## bare Ru(0001), band of the antisymmetric N-H stretch of NH2 bonded to N and Ru (one mode per cell) at the reacting site after the step N2H4 → NHNH2* + H* (N2H4 dissociates at a bond to H), 1.0 nm² cell
r2SCAN+rVV10 results
remark: not checked against measurements; the product may have lower forms
IR intensity per cell from the dynamic dipole normal to the surface: 0.0 km/mol